compound  space group  method  density of states within about 0.2 eV of the Fermi energy [states/eV per atom]
HfZrMo2Si2  I4mm  r²SCAN  0.484